First-principles data

Ge1 Nb1 S3 [Pnma, orthorhombic] | r2SCAN+rVV10 | electrons per atom (filled shells, Ge 4s) 1.7 | band centre from the Fermi level (filled shells, Ge 4s) -7.14 eV | electrons per atom (filled shells, Ge 4p) 1.9 | electrons per atom (filled shells, Nb 4d) 3.9 | electrons per atom (filled shells, S 3p) 4.4 | band centre from the Fermi level (filled shells, S 3p) -3.66 eV